Relaxed structures from a DFT study of interstitial Be at the B core of the 30° Shockley partial in BAs (F-43m)

They can include metastable forms and reference structures, such as a clean host or a free molecule. Learned potentials proposed many of the starting structures, and made any amorphous part.

The defect in the dipole's cell (As288B288Be, net moment 2 μB), relaxed in r2SCAN:
577
Lattice="18.0959 -16.6167 0.8433 17.1672 16.6167 -0.6945 0 0 13.5337" pbc="T T T"
B 10.556 5.839 -0.221
As 10.56 7.932 -0.248
As 22.317 7.946 -0.151
B 12.531 8.627 -0.159
B 24.259 8.645 -0.215
B 14.575 3.103 -0.057
B 20.435 3.119 -0.051
As 14.526 5.175 -0.111
As 20.394 5.187 -0.098
B 16.48 5.867 -0.092
B 22.332 5.885 -0.144
As 16.464 7.939 -0.102
B 18.419 8.629 -0.1
As 12.552 10.711 -0.134
As 18.427 10.7 -0.075
B 14.526 11.396 -0.077
B 20.379 11.388 -0.095
As 18.503 2.418 -0.025
As 14.578 13.471 -0.006
As 20.407 13.459 -0.039
B 16.548 14.167 0.014
As 10.888 -0.384 0.144
B 12.792 0.328 0.08
B 18.589 0.347 0.064
B 22.655 -2.415 0.233
B 10.936 -2.467 0.252
As 24.723 -5.879 0.403
B 9.054 -5.29 0.402
As 9.044 -3.265 0.395
As 7.092 -5.928 0.498
B 26.698 -5.167 0.507
As 26.72 -3.061 0.468
B 5.183 -2.47 0.611
B 28.724 -2.386 0.794
As 5.242 -0.37 0.751
B 3.348 0.347 0.827
As 34.765 -0.355 0.975
B 32.85 0.352 1.021
As 3.548 2.429 1.01
B 5.555 3.102 1.088
As 28.855 -0.301 1.157
As 5.597 5.18 1.163
B 29.112 3.184 1.29
As 29.139 5.233 1.319
B 7.584 5.843 1.328
B 25.25 5.915 1.435
As 25.241 7.964 1.445
B 9.572 8.644 1.41
As 9.645 2.355 1.5
As 27.179 2.522 1.476
As 11.565 5.16 1.504
As 23.32 5.199 1.529
As 13.518 7.94 1.548
As 21.43 2.425 1.634
B 11.606 3.083 1.568
B 23.355 3.13 1.565
As 17.467 5.178 1.608
B 13.528 5.862 1.562
B 19.412 5.871 1.594
As 19.395 7.939 1.585
B 15.482 8.63 1.587
B 21.341 8.629 1.553
As 15.496 10.705 1.615
As 21.343 10.69 1.576
B 17.458 11.395 1.629
As 25.4 -0.303 1.734
B 21.523 0.352 1.718
As 15.573 2.411 1.659
B 17.514 3.108 1.655
As 17.5 13.469 1.692
B 19.457 14.164 1.681
B 17.748 -13.475 1.846
As 8.076 -0.563 1.847
As 13.753 -0.362 1.798
As 19.594 -0.349 1.755
B 9.889 0.306 1.813
B 15.68 0.34 1.765
As 15.789 -14.174 1.854
As 17.797 -11.404 1.908
B 19.761 -10.715 1.927
B 15.867 -7.945 1.946
As 15.852 -5.878 1.934
B 17.799 -5.186 1.924
As 11.912 -3.142 1.945
As 17.752 -3.116 1.872
B 13.84 -2.433 1.882
B 19.696 -2.421 1.869
B 13.915 -10.698 1.956
As 13.921 -8.636 1.975
As 19.78 -8.641 1.953
B 21.745 -7.956 1.998
As 21.74 -5.878 1.981
B 11.948 -5.21 1.987
B 23.703 -5.183 2.047
As 23.673 -3.102 1.971
B 25.626 -2.368 2.037
B 10.027 -7.981 2.072
As 10.018 -5.933 2.08
B 8.068 -2.566 2.094
As 25.7 -8.677 2.153
As 27.686 -5.875 2.235
B 6.119 -5.248 2.216
B 27.166 0.569 2.16
As 6.13 -3.195 2.257
B 29.669 -5.201 2.39
B 6.334 0.312 2.446
As 29.714 -3.12 2.468
B 31.713 -2.443 2.537
As 2.38 -0.359 2.502
B 0.461 0.349 2.55
As 31.901 -0.356 2.7
B 30.025 0.348 2.777
As 6.554 2.379 2.778
As 30.079 2.452 2.924
B 28.169 5.925 3.031
B 8.578 3.022 3.097
B 26.205 3.291 3.126
As 8.58 5.128 3.064
As 26.206 5.295 3.123
As 10.557 7.943 3.134
B 10.556 5.845 3.162
B 22.338 5.884 3.231
As 22.32 7.945 3.228
B 12.529 8.633 3.227
B 24.267 8.631 3.167
As 12.621 2.394 3.306
As 24.322 2.465 3.259
B 14.571 3.101 3.327
B 20.443 3.115 3.322
As 14.524 5.174 3.272
As 20.399 5.184 3.281
B 16.479 5.867 3.291
As 16.464 7.939 3.28
B 18.419 8.631 3.282
As 12.545 10.719 3.252
As 18.429 10.701 3.307
B 14.521 11.399 3.311
B 20.382 11.391 3.286
As 20.416 13.463 3.342
As 22.472 -0.335 3.443
B 18.607 0.346 3.437
B 24.353 0.374 3.363
As 18.509 2.418 3.355
As 14.565 13.474 3.383
B 16.539 14.168 3.403
As 18.701 -14.178 3.526
B 16.761 -2.423 3.549
As 10.827 -0.388 3.542
As 16.677 -0.351 3.463
B 12.755 0.325 3.476
B 14.847 -13.464 3.573
B 20.679 -13.481 3.552
As 14.88 -11.396 3.627
As 20.733 -11.409 3.62
B 16.831 -10.707 3.61
As 16.843 -8.637 3.634
B 18.798 -7.949 3.64
As 18.785 -5.877 3.626
B 14.871 -5.19 3.625
B 20.74 -5.187 3.649
As 14.826 -3.121 3.577
As 20.692 -3.115 3.586
B 10.927 -2.459 3.639
B 22.637 -2.406 3.605
B 22.712 -10.73 3.685
As 11.005 -8.648 3.742
As 22.735 -8.647 3.707
B 12.946 -7.949 3.678
As 12.932 -5.888 3.669
B 24.709 -7.961 3.807
As 24.716 -5.864 3.774
B 9.04 -5.249 3.789
As 9.019 -3.192 3.786
As 26.705 -3.035 3.823
As 7.094 -5.929 3.881
B 26.69 -5.143 3.873
B 5.2 -2.47 3.993
B 27.226 0.569 3.985
B 28.736 -2.393 4.149
As 5.312 -0.382 4.116
B 3.392 0.34 4.191
As 34.747 -0.355 4.384
As 28.981 -0.318 4.416
B 32.826 0.352 4.433
As 3.556 2.425 4.387
B 5.559 3.1 4.462
As 5.599 5.18 4.542
B 29.133 3.195 4.64
As 27.211 2.519 4.704
As 29.146 5.24 4.691
B 7.585 5.845 4.708
B 25.248 5.923 4.846
As 25.24 7.969 4.849
B 9.566 8.659 4.792
As 9.626 2.349 4.884
B 23.341 3.153 4.945
As 11.561 5.156 4.886
As 23.313 5.214 4.916
B 13.527 5.859 4.945
As 13.518 7.938 4.93
B 21.34 8.628 4.933
As 25.514 -0.271 4.984
As 15.575 2.412 5.039
As 21.423 2.433 5.021
B 11.596 3.076 4.952
B 17.516 3.109 5.033
As 17.468 5.179 4.988
B 19.413 5.873 4.972
As 19.395 7.939 4.966
B 15.483 8.627 4.969
As 15.498 10.702 4.996
As 21.341 10.689 4.959
B 17.46 11.394 5.01
B 15.686 0.341 5.138
B 21.5 0.359 5.114
As 17.504 13.467 5.072
B 19.462 14.164 5.06
As 15.785 -14.173 5.245
B 17.746 -13.474 5.235
B 19.687 -2.417 5.249
As 13.764 -0.362 5.168
As 19.581 -0.345 5.152
B 9.806 0.297 5.216
As 17.796 -11.403 5.293
B 13.919 -10.694 5.336
B 19.76 -10.713 5.312
As 19.78 -8.638 5.337
B 15.869 -7.944 5.33
As 15.852 -5.877 5.318
B 17.798 -5.185 5.308
As 11.916 -3.142 5.323
As 17.747 -3.115 5.255
As 23.68 -3.083 5.336
B 13.843 -2.433 5.263
As 13.923 -8.633 5.358
B 21.747 -7.951 5.382
As 21.742 -5.871 5.362
B 11.951 -5.209 5.367
B 23.708 -5.17 5.425
B 25.637 -2.332 5.402
As 25.698 -8.671 5.532
B 10.028 -7.98 5.45
As 10.021 -5.934 5.452
B 8.05 -2.561 5.526
As 27.675 -5.851 5.618
B 6.116 -5.252 5.6
As 6.121 -3.202 5.648
B 29.658 -5.189 5.779
As 8.05 -0.558 5.809
B 6.246 0.327 5.849
As 29.689 -3.104 5.861
B 31.688 -2.433 5.928
As 2.403 -0.359 5.871
B 0.488 0.349 5.922
As 31.804 -0.341 6.112
B 29.855 0.386 6.194
As 6.534 2.386 6.166
As 30.032 2.467 6.311
As 8.576 5.129 6.448
B 28.177 5.912 6.412
B 8.571 3.023 6.482
B 26.265 3.126 6.494
As 26.242 5.21 6.499
B 10.554 5.844 6.541
As 10.557 7.94 6.511
As 24.332 2.48 6.621
B 22.33 5.894 6.613
As 22.316 7.951 6.612
B 12.53 8.631 6.605
B 24.259 8.647 6.551
As 12.549 10.715 6.629
B 24.468 0.43 6.669
As 12.627 2.397 6.686
As 18.502 2.422 6.737
B 14.576 3.103 6.709
B 20.433 3.126 6.701
As 14.526 5.175 6.655
As 20.393 5.192 6.663
B 16.481 5.867 6.674
As 16.465 7.939 6.664
B 18.419 8.629 6.665
As 18.427 10.7 6.692
B 14.524 11.397 6.688
B 20.379 11.388 6.671
As 20.407 13.459 6.728
As 16.662 -0.35 6.849
As 22.541 -0.327 6.79
B 12.792 0.327 6.846
B 18.585 0.351 6.819
As 14.573 13.472 6.756
B 16.546 14.168 6.778
As 18.711 -14.178 6.906
B 20.686 -13.482 6.932
B 16.761 -2.421 6.935
As 10.888 -0.384 6.911
B 14.826 -13.47 6.96
As 14.873 -11.398 7.012
As 20.736 -11.409 7.001
B 16.828 -10.709 6.994
As 16.843 -8.637 7.017
B 18.799 -7.948 7.023
As 18.787 -5.875 7.009
B 14.869 -5.189 7.01
B 20.744 -5.184 7.031
As 14.824 -3.121 6.963
As 20.689 -3.108 6.961
B 10.936 -2.467 7.019
B 22.636 -2.402 6.964
B 22.714 -10.733 7.067
As 11.002 -8.651 7.125
As 22.735 -8.648 7.089
B 12.945 -7.952 7.062
As 12.929 -5.888 7.054
B 24.71 -7.964 7.19
As 24.716 -5.866 7.154
B 9.054 -5.29 7.168
As 9.045 -3.264 7.162
As 26.681 -3 7.228
As 7.093 -5.927 7.265
B 26.681 -5.129 7.272
B 5.183 -2.47 7.378
As 5.243 -0.37 7.518
B 28.71 -2.372 7.565
B 3.348 0.347 7.594
As 34.766 -0.355 7.742
B 32.851 0.353 7.788
As 3.548 2.429 7.776
As 28.864 -0.295 7.922
B 5.555 3.102 7.854
As 5.597 5.18 7.929
B 29.12 3.188 8.056
As 29.141 5.238 8.085
B 7.583 5.844 8.092
As 27.183 2.537 8.238
B 25.251 5.922 8.2
As 25.241 7.969 8.212
B 9.572 8.647 8.169
As 9.645 2.355 8.266
B 11.606 3.084 8.333
B 23.342 3.165 8.316
As 11.565 5.162 8.267
As 23.314 5.222 8.29
B 13.529 5.863 8.328
As 13.518 7.941 8.313
B 21.341 8.629 8.32
As 21.343 10.69 8.343
As 25.41 -0.205 8.403
B 21.506 0.38 8.444
As 15.573 2.412 8.426
As 21.422 2.45 8.39
B 17.515 3.109 8.42
As 17.467 5.179 8.374
B 19.413 5.872 8.359
As 19.395 7.939 8.352
B 15.482 8.63 8.352
As 15.496 10.705 8.38
B 17.458 11.395 8.395
B 19.457 14.164 8.447
As 19.584 -0.338 8.513
B 15.681 0.341 8.531
As 17.5 13.468 8.457
As 15.791 -14.173 8.621
B 17.749 -13.475 8.613
As 17.756 -3.111 8.641
B 19.703 -2.408 8.631
As 8.077 -0.563 8.614
As 13.754 -0.361 8.565
B 9.889 0.307 8.58
As 17.798 -11.403 8.675
B 13.917 -10.696 8.723
B 19.761 -10.716 8.694
As 13.922 -8.634 8.742
As 19.779 -8.641 8.72
B 15.87 -7.943 8.713
As 15.854 -5.875 8.702
As 21.735 -5.883 8.748
B 17.803 -5.182 8.691
As 11.913 -3.141 8.713
As 23.633 -3.149 8.678
B 13.841 -2.433 8.65
B 10.028 -7.978 8.839
B 21.745 -7.961 8.766
As 10.019 -5.931 8.847
B 11.949 -5.208 8.755
B 23.705 -5.217 8.819
As 25.7 -8.674 8.915
B 8.068 -2.565 8.861
B 25.61 -2.361 8.865
B 27.183 0.58 8.924
As 27.687 -5.872 8.996
B 6.12 -5.248 8.983
As 6.13 -3.195 9.024
B 29.669 -5.2 9.155
As 29.717 -3.12 9.231
B 6.334 0.312 9.212
B 31.715 -2.442 9.301
As 2.38 -0.359 9.269
B 0.461 0.348 9.317
As 31.902 -0.356 9.466
B 30.025 0.349 9.546
As 6.554 2.378 9.544
As 30.081 2.453 9.692
As 8.58 5.128 9.83
B 28.172 5.927 9.798
B 8.578 3.022 9.862
B 26.216 3.299 9.892
As 26.209 5.304 9.89
B 10.556 5.843 9.925
As 10.558 7.939 9.897
B 24.267 8.632 9.935
As 24.313 2.534 10.016
As 14.524 5.174 10.039
As 20.398 5.188 10.05
B 22.338 5.886 10.003
As 16.464 7.939 10.047
As 22.32 7.947 9.999
B 12.53 8.631 9.992
B 18.419 8.629 10.049
As 12.548 10.716 10.017
Be 24.428 -1.383 10.089
B 24.325 0.505 10.079
As 12.621 2.396 10.072
As 18.508 2.421 10.123
B 14.572 3.102 10.094
B 20.442 3.118 10.091
B 16.479 5.867 10.058
As 18.429 10.701 10.074
B 14.523 11.398 10.076
B 20.382 11.39 10.054
As 14.569 13.473 10.148
As 20.416 13.462 10.109
As 16.678 -0.349 10.231
As 22.407 -0.256 10.195
B 12.755 0.326 10.243
B 18.61 0.351 10.206
B 16.541 14.167 10.168
As 18.701 -14.178 10.293
B 14.849 -13.464 10.34
B 20.679 -13.482 10.319
As 14.828 -3.12 10.345
B 16.765 -2.421 10.318
As 10.827 -0.387 10.309
As 14.882 -11.395 10.395
As 20.733 -11.41 10.387
B 16.833 -10.706 10.377
As 16.846 -8.634 10.401
B 12.948 -7.948 10.445
B 18.803 -7.944 10.407
As 12.933 -5.886 10.436
As 18.792 -5.868 10.395
B 14.873 -5.188 10.393
B 20.756 -5.18 10.421
As 20.705 -3.099 10.357
B 10.927 -2.458 10.406
B 22.683 -2.413 10.393
B 22.712 -10.733 10.452
As 22.735 -8.651 10.475
As 11.007 -8.646 10.509
B 24.712 -7.973 10.575
As 7.094 -5.928 10.649
As 24.728 -5.881 10.552
B 9.04 -5.248 10.556
As 9.019 -3.192 10.553
As 26.764 -3.109 10.635
B 26.713 -5.192 10.661
B 27.225 0.555 10.737
B 5.2 -2.471 10.76
B 28.768 -2.41 10.93
As 5.312 -0.382 10.883
B 3.391 0.339 10.958
As 34.747 -0.356 11.15
As 28.984 -0.328 11.183
B 32.825 0.35 11.201
As 3.556 2.424 11.154
B 5.559 3.098 11.229
As 5.599 5.177 11.31
B 29.13 3.188 11.407
As 27.206 2.508 11.472
As 29.144 5.236 11.459
B 7.585 5.84 11.476
B 25.25 5.921 11.616
As 25.24 7.969 11.618
B 9.575 8.636 11.564
As 9.625 2.349 11.651
B 11.596 3.076 11.718
B 23.343 3.147 11.733
As 11.561 5.157 11.653
As 23.314 5.213 11.692
B 13.527 5.859 11.712
B 19.413 5.871 11.743
As 13.518 7.937 11.697
As 19.394 7.938 11.735
B 15.483 8.627 11.736
B 21.34 8.626 11.704
As 21.34 10.687 11.728
As 25.554 -0.317 11.78
As 15.576 2.413 11.807
As 21.421 2.44 11.797
B 17.517 3.109 11.804
As 17.468 5.178 11.757
As 15.498 10.701 11.763
B 17.46 11.393 11.778
As 17.504 13.466 11.839
B 19.462 14.163 11.827
As 13.765 -0.361 11.936
As 19.579 -0.344 11.926
B 15.688 0.342 11.907
B 21.498 0.368 11.922
As 15.784 -14.174 12.013
B 17.745 -13.475 12.002
As 17.755 -3.114 12.023
B 13.843 -2.433 12.029
B 19.702 -2.415 12.027
B 9.806 0.298 11.983
As 17.796 -11.403 12.06
B 13.918 -10.696 12.103
B 19.76 -10.715 12.079
As 13.923 -8.634 12.125
As 19.781 -8.64 12.104
B 21.748 -7.957 12.15
B 15.869 -7.944 12.097
As 15.853 -5.876 12.085
As 21.746 -5.878 12.135
B 11.95 -5.209 12.134
B 17.801 -5.184 12.076
As 11.916 -3.142 12.09
B 10.028 -7.98 12.218
As 10.02 -5.934 12.219
B 23.719 -5.205 12.207
As 23.709 -3.128 12.155
B 25.699 -2.407 12.214
As 25.701 -8.68 12.303
B 8.05 -2.561 12.293
As 27.688 -5.889 12.396
B 6.116 -5.253 12.368
As 6.12 -3.202 12.416
B 29.665 -5.2 12.548
As 29.713 -3.114 12.636
As 8.05 -0.558 12.576
As 2.403 -0.36 12.638
B 6.245 0.326 12.616
B 31.701 -2.437 12.697
B 0.488 0.348 12.689
As 31.803 -0.344 12.879
As 6.534 2.385 12.933
B 29.852 0.38 12.965
As 30.029 2.463 13.081
B 8.571 3.022 13.25
As 8.577 5.126 13.217
B 28.175 5.907 13.18
B 26.265 3.114 13.266
As 26.241 5.201 13.267
As 24.344 2.439 13.4
B 24.489 0.372 13.487
As 12.627 2.397 13.453
As 16.664 -0.351 13.618
As 22.552 -0.346 13.58
As 18.71 -14.178 13.674
B 14.823 -13.472 13.727
B 20.685 -13.483 13.699
As 14.824 -3.122 13.728
As 20.702 -3.114 13.739
B 16.761 -2.423 13.702
As 14.871 -11.4 13.779
As 20.736 -11.41 13.768
B 16.827 -10.71 13.761
B 22.714 -10.735 13.834
As 16.842 -8.638 13.784
B 12.944 -7.953 13.829
B 18.798 -7.949 13.79
As 12.928 -5.889 13.82
As 18.788 -5.876 13.777
B 14.869 -5.19 13.776
B 20.745 -5.188 13.801
As 11.001 -8.654 13.892
As 22.737 -8.652 13.859
B 24.713 -7.971 13.961
